DFT results

InGaZnO₄ in the amorphous state, 24 Zn atoms, defect-free, quenched sample 8
functional: DFT (r2SCAN)
remark: not checked against measurements; a learned potential made the glass
average initial-state Zn 1s binding energy shift of the 19 atoms coordinated by 4 O, relative to the average over all Zn atoms: -0.02 eV
average initial-state Zn 1s binding energy shift of the 4 atoms coordinated by 5 O, relative to the average over all Zn atoms: -0.11 eV

amorphous In-Ga-Zn oxide (In:Ga:Zn = 4:1:1), 12 Zn atoms, defect-free, quenched sample 1
functional: DFT (r2SCAN)
remark: not checked against measurements; a learned potential made the glass
average initial-state Zn 1s binding energy shift of the 9 atoms coordinated by 4 O, relative to the average over all Zn atoms: 0.01 eV